Simulation summary

Task: estimate the DFT (PBEsol) result for HfO2:Gd (12.5 cat%) in the monoclinic P21/c phase with compensating V_O on 3.12% of sites (cell and ions relaxed to zero stress, single Hf28Gd4O62 SQS cell).
Answer: direction-averaged clamped-strain static permittivity 18.3, lowest principal static dielectric constant at constant strain 15.7, second-largest principal static permittivity at constant strain 18.7 and largest eigenvalue of the static dielectric tensor at fixed strain 20.4

Task: estimate the harmonic transition-state theory on RPBE//rev-vdW-DF2 result for the decomposition of chemisorbed or physisorbed Ir(CH2CHCH2)3 to surface-bound Ir(CH2CHCH2)2(CH2CHCH) and H on Al/Ir-terminated IrAl(110) (remark: the barrier may be too low, as DFT didn't follow the whole path; the reactant is unbound in this method, so this means little).
Answer: log₁₀ of the forward rate constant k_f (s⁻¹) at 200 °C 10.3, log₁₀ of the forward rate constant k_f (s⁻¹) at 300 °C 10.8 and log₁₀ of the forward rate constant k_f (s⁻¹) at 400 °C 11.1

Task: estimate the harmonic transition-state theory on RPBE//rev-vdW-DF2 result for N2H4* → 2 NH2* on O-precovered Mo(110) (8.0 O/nm²) (cell cross-section 1.12 nm^2) (remark: any barrier to entering the layer is left out).
Answer: log10 of the unblocked reaction probability per gas-surface encounter at 300 °C (no blocking by the layer) -2.6

Task: estimate the r2SCAN+rVV10//rev-vdW-DF2 result for SiCl3N(CH3)2(ads) → N(CH3)2(ads) + SiCl3(ads) on mixed-terminated (Ni/Si) NiSi(111) (remark: not checked against measurements).
Answer: reaction energy at infinite separation of the adsorbed species -1.10 eV

Q: What does DD-PBE0 give for a N2 molecule at an interstitial site in amorphous InGaZnO with an In:Ga:Zn ratio of 4:1:1 (cavity-adjacent position occupied in the 0 charge state by molecular N2, with a 2.41 Å In–N bond and the second N uncoordinated by metal, ε_F at the CBM, chemical potential taken from N2 gas) (remark: a learned potential made the glass; not checked against measurements; without dispersion; one site in one model)?
A: The E^f (q = 0) is 1.01 eV.

Q: What does B3LYP-D4/C-PCM with 12 explicit outer waters give for the [Cr(CH3N5)(OH)(H2O)4]²⁺ complex in water (octahedral, quartet, ligand bound by 1 ring N, protonated at ring N; ligand, in any protonation state: 5-aminotetrazolate)?
A: The average Cr–N(ring) bond length is 2.054 angstrom, the average Cr–OH bond length is 1.908 angstrom, the average Cr–OH₂ bond length is 2.028 angstrom, the number of solute–outer water hydrogen bonds with the solute as donor is 9 and the no. of H-bonds accepted from outer H₂O is 2.

Q: What does r2SCAN+rVV10 with HSE06 band edges give for a substitutional H impurity at the Se site (H_Se) in hexagonal CdSe (atoms exchanged with reservoirs of the pure elements) (remark: not checked against measurements)?
A: The formation energy ΔE_f with the Fermi level at the center of the bandgap is 2.40 eV and the q minimizing the formation energy E_f(q) at E_F = E_g/2 above the VBM is 1 e.

Q: What does rev-vdW-DF2 give for Mo-site Ta paired with a neighbouring Se vacancy in free-standing ML 2H-MoSe2?
A: The stable defect charge q (E_F = midgap) is -1 e.

Q: What does r2SCAN+rVV10 give for a free-standing (001) film of 6 cation layers cut from monoclinic (P21/c) HfO2 (with 1 × (O replaced by 2 Cl) on each face per 26 Å² cell) (remark: not checked against measurements; the k-mesh can miss a band edge)?
A: The ionization energy averaged over both surfaces is 8.40 eV, the electron affinity χ (two-surface average) is 3.84 eV and the computed band gap (counting any surface states) is 4.6 eV.

Q: What does PBE0-D3(BJ)//ωB97X-D3(BJ) give for the gas-phase ion-pair formation e⁻ + TeH(OMe) → Te(OMe)⁺ + H⁻ + e⁻ (remark: not checked against measurements)?
A: The reaction threshold energy from thermochemistry at 0 K is 10.25 eV.

Q: What does r2SCAN+rVV10 give for unsupported single-layer h-BN containing one B monovacancy (V_B) with a single P atom on it (translocation transition state)?
A: The total magnetization is 0.00 μ_B.

Task: estimate the DFT (PBEsol) result for the band of the O-H stretch of OH bonded to Si (2 modes per cell) at the reacting site before the step O-H* + Mo(NtBu)2(NMe2)2 → O-Mo(NtBu)2(NMe2)* + HNMe2 on Q³ α-cristobalite SiO2(101) surface (4.9 SiOH nm⁻²) (supercell cross-section 1.6 nm²) (remark: not checked against measurements; rough, from few k-points).
Answer: IR intensity per cell summed over both in-plane directions 790 km/mol

Q: What does PBE0-D3(BJ)//ωB97X-D3(BJ) give for the gas-phase dissociative ionization e⁻ + SiH2(OEt)2 → SiH(OEt)2⁺ + H + 2 e⁻ (remark: not checked against measurements)?
A: The reaction threshold energy from thermochemistry at 0 K is 10.06 eV.

Q: What does PBEsol ΔSCF on r2SCAN+rVV10 geometries give for a surface O atom (bonded to 2 Zr, and to Hf of the adsorbate; 0.7 Å below the adsorbate-free surface's top heavy atom) beside the adsorbed product of the step O-H* + HfCl4 → O-HfCl3* + HCl on ZrO2(001) (monoclinic, hydroxylated, bridging OH at 7.5 nm⁻²) (θ = 0.93 nm⁻²) (remark: its lab check passed, but had no case like this; the product may have lower forms)?
A: The O 1s core-electron binding energy (CEBE) from the adsorbate-free substrate's vacuum level on a scale anchored to one measured line is 534.91 eV and the O 1s relative binding energy (substrate line set to zero) is -0.22 eV.

Task: estimate the r2SCAN+rVV10 with PBEsol's Born charges and ε∞ result for rutile-phase TiO2 containing 1 In and 1 Ta in place of Ti atoms per 8 formula units (lowest-energy ordering found, stress-free lattice, symmetry P1, ideal rutile axes chosen so that a ≤ b, single domain, mechanically clamped response at 0 K) (remark: this method missed its lab check; a very soft mode makes the permittivity uncertain along one axis; functionals give different space groups; the cell is polar, so this may be a frozen ferroelectric's response; undoped rutile TiO2 comes out much too soft).
Answer: mean static relative permittivity 435, static dielectric constant ε_0 in the a direction 570, zero-frequency dielectric constant for E ∥ b 610 and static permittivity ε_c 115

Q: What does r2SCAN-D4//ωB97X-D3(BJ) give for the electron-induced dipolar dissociation of gaseous IrOF into F⁻ and IrO⁺ (remark: not checked against measurements)?
A: The reaction threshold energy from thermochemistry at 0 K is 11.29 eV.

Task: estimate the HSE06 ΔSCF on r2SCAN geometries result for a Zn atom (neighbours O at 1.96, 2.03, 2.21 and 2.27 Å; H at 1.63 Å; nearest metal Ga at 3.06 Å; 1.63 Å from the defect) at interstitial H (charge -1; as H on metal; nearest metals Zn at 1.6 Å, Zn at 1.7 Å, Ga at 2.3 Å, Zn at 2.8 Å and In at 3.1 Å) in amorphous In-Ga-Zn oxide (In:Ga:Zn = 1:3:6) (remark: not checked against measurements; a learned potential made the glass; usually not the lowest form at this charge; without the cell's charged background, about 0.2 eV higher per unit of positive charge).
Answer: Zn 2p binding energy relative to the average for zinc in the defect-free film 0.00 eV

Q: What does LAK ΔSCF on r2SCAN geometries give for a Zr atom (bonded to 1 H at 1.91 Å and 7 O at 2.11 to 2.44 Å; bonded to the added H; 2.8 Å into the orthorhombic Hf0.5Zr0.5O2 from the electrode's outer plane that the polarization points away from) at interstitial H (2.2 Å into the orthorhombic Hf0.5Zr0.5O2 from the electrode's outer plane that the polarization points away from) in a stack of TiN(111)–orthorhombic Hf0.5Zr0.5O2–TiN(111) sandwich structure with its oxygen content raised by 5.6 atoms/nm² (remark: atoms' shifts narrowly missed their lab check; one small model of the interface; the oxide has a head-to-head domain wall; without the defect, a final state screened by an electron from the metal, up to 1 eV under the poorly screened one; a final state screened by an electron from the metal, up to 1 eV under the poorly screened one)?
A: The Zr 3d core-level shift relative to the same atom in the defect-free structure is -0.23 eV.

Task: estimate the r2SCAN+rVV10//rev-vdW-DF2 result for AlH2Br on W(110) (remark: the same calculation in rev-vdW-DF2 missed its lab check; some starts fell apart, so it may be short-lived).
Answer: adsorption energy (negative values indicate binding) -3.89 eV and formation energy relative to Al(s), HBr(g) and H2(g) -3.99 eV

Task: estimate the optB88-vdW//r2SCAN+rVV10 result for the reaction O-[C4H12NSi]* + Mo(NtBu)2(NMe2)2 → O-Mo(NtBu)2(NMe2)* + [C4H12NSi]NMe2 (Mo(NtBu)2(NMe2)2 = bis(tert-butylimido)bis(dimethylamido)molybdenum) at a full inhibitor layer of bis(dimethylamino)dimethylsilane (bound by SiMe2(NMe2)2 + H* → SiC4H12N* + C2H7N; 1.8 per nm²), less one molecule per cell, on amorphous Al2O3 with 7.2×10¹⁴ OH/cm² (simulation cell cross-section 1.11 nm²) (remark: not checked against measurements; an unconfirmed saddle; crowded by its periodic images; one patch of a glass that a learned potential made; other bonds change too; the slab has a lower form).
Answer: transition-state energy relative to the adsorbed state 1.74 eV

Q: What does HSE06 (partly with r2SCAN force constants) + T-matrix and Boltzmann transport give for a P interstitial (P_i) in c-AsB (-1 charge state, 1 × 10²⁰ defects per cm³, excluding phonon scattering by free carriers) (remark: the same calculation in r2SCAN missed its lab check on dopants that give free carriers; from a small supercell, whose images affect the defect strongly)?
A: The k_L (T = 300 K, boundary scattering length 20 nm) is 17.0 W/mK, the k_L (T = 300 K, boundary scattering length 100 nm) is 39.3 W/mK and the k_L (T = 300 K, boundary scattering length 1000 nm) is 71.4 W/mK.

Q: What does RPBE ΔSCF on r2SCAN+rVV10 geometries give for an O atom (bonded to C, and to 2 Cu of the surface) of intact adsorbed HCHO on adsorbate-free Cu (111) facet (θ = 1.14 nm⁻²) (remark: not checked against measurements)?
A: The O 1s binding energy shift relative to O bonded to C in gas-phase HCHO (work function of the adsorbate-free surface added) is -4.43 eV.

Task: estimate the RPBE//rev-vdW-DF2 result for Co(tmeda)Cl2 adsorbed on Co/Si-terminated CoSi(100) (tmeda: tetramethylethylenediamine) (remark: the same calculation in rev-vdW-DF2 missed its lab check on binding energies).
Answer: ΔG_ads (harmonic approximation, 200 °C, 10 Pa) 0.56 eV, ΔG_ads (harmonic approximation, 300 °C, 10 Pa) 0.90 eV and ΔG_ads (harmonic approximation, 400 °C, 10 Pa) 1.25 eV

Q: What does transition-state theory on r2SCAN+rVV10 give for the reaction Ru(tmm)(CO)3 → Ru(tmm)(CO)2* + CO* (Ru(tmm)(CO)3 = tricarbonyl(trimethylenemethane)ruthenium) at a full inhibitor layer of CF3COOH (bound by CF3COOH → C2O2F3* + ½ H2; 5.6 per nm²), less one molecule per cell, on TiN (100), bare (10 Pa gas pressure, 1.78 nm² cell) (remark: not checked against measurements; from a constrained structure, not a true saddle; its electronic state is in doubt; with estimated vibrations)?
A: The Arrhenius activation energy referenced to the adsorbed state at 250 °C is 0.92 eV, the log10 of the prefactor of the reaction from the adsorbed state in s⁻¹ at 250 °C is 11.3, the log10[k(250 °C)/s⁻¹] for the adsorbed precursor state reacting is 2.4 and the log10(r_fwd / s⁻¹) per site at 250 °C, reverse reaction neglected is -5.4.

Q: What does PBE0-D3(BJ)//ωB97X-D3(BJ) give for gaseous AsMe2(SMe) (name: (methanethiolato)dimethylarsine) (remark: not checked against measurements)?
A: The first vertical ionization energy is 8.27 eV and the adiabatic ionization energy is 7.77 eV.

Task: estimate the r2SCAN+rVV10 result for a free-standing (110) slab of polar orthorhombic (Pca21) Hf0.5Zr0.5O2 with 8 cation layers (c as the polar axis, Hf layers alternating with Zr layers, each surface carrying 2 adsorbed H2O per 37 Å²) (remark: not checked against measurements; sensitive to the arrangement of H).
Answer: avg. bond length (cation layer no. 1 from the higher-vacuum-level surface) 2.099 angstrom, avg. bond length (cation layer no. 2 from the higher-vacuum-level surface) 2.128 angstrom, avg. bond length (cation layer no. 3 from the higher-vacuum-level surface) 2.137 angstrom, avg. bond length (cation layer no. 4 from the higher-vacuum-level surface) 2.137 angstrom, avg. bond length (cation layer no. 5 from the higher-vacuum-level surface) 2.137 angstrom and avg. bond length (cation layer no. 6 from the higher-vacuum-level surface) 2.138 angstrom

Task: estimate the r2SCAN with semicore states result for an O atom (bonded to 2 In and 1 Zn at 1.95 to 2.06 Å) in amorphous indium gallium zinc oxide with an atomic ratio of In:Ga:Zn = 3:1:2 (quenched, defect-free, sample ID 7) (remark: such values missed their lab check; a learned potential made the glass).
Answer: ¹⁷O quadrupole coupling constant (C_Q) 4.92 MHz

Q: What does r2SCAN + one-dimensional multiphonon theory with HSE06 coupling give for a vacancy of Ga next to a vacancy of O in InGaZnO4 [P2/m] (with its cations ordered, on the O site with 2 Ga + 2 Zn neighbours at a mean 1.99 Å, net spin 1 μB at charge 0 and 0 μB at charge -1) (remark: such values missed their lab check badly, and real capture can be far faster)?
A: The direct multiphonon electron capture cross-section at 300 K, charge state 0 is 3.9e-20 cm².

Q: What does optB88-vdW//rev-vdW-DF2 give for the reaction Ru(cod)(CO)3* + O* → Ru(CO)3* + cyclo[CH(O)CH2CH2CHCHCH2CH2CH]* on Ru(0001) (cod: 1,5-cyclooctadiene) (remark: this method puts whole depositions too far uphill; a ligand is bound by another atom than usual)?
A: The reaction energy at infinite separation of the adsorbed species is 0.85 eV.

Q: What does r2SCAN on r2SCAN+rVV10 geometries give for a surface N atom (bonded to 3 Al, and to Si of the adsorbate; 0.2 Å above the adsorbate-free surface's top heavy atom) beside reacted SiMe3Cl (split into C3H9Si (on Al and N) and Cl (on Al)) on bare AlN(10-10) (coverage 1.08 per nm²) (remark: other products may be lower)?
A: The N Bader charge (ground state) is -2.38 e and the q_Bader(N) with the core hole (hole charge included) is -1.77 e.

Q: What does scalar-relativistic r2SCAN give for the isolated neutral B–Y diatomic system (lowest-energy state found, μ > 0 for Y(δ+) polarity)?
A: The dipole moment at a separation of 0.125 Å is 0.36 D, the dipole moment at a separation of 0.15 Å is 0.28 D, the dipole moment at a separation of 0.2 Å is 0.26 D, the dipole moment at a separation of 0.25 Å is 0.34 D, the dipole moment at a separation of 0.3 Å is 0.06 D and the dipole moment at a separation of 0.35 Å is -0.24 D.

Q: What does DFT (r2SCAN) give for interstitial O near the a-HfO2/a-SiO2 interface (2.2 Å into the amorphous SiO2 from interface 2, bonded to 1 O + 1 Si at charge 0, bonded to 1 Hf + 1 Si at charge -2) (remark: one site in one model; includes a wider rearrangement of the stack; the defect moves or rebonds away from this site; not converged with the cell's size; the same calculation in HSE06 missed its lab check)?
A: The effective electron correlation energy, U_eff, of the defect in charge state -1 is -0.30 eV.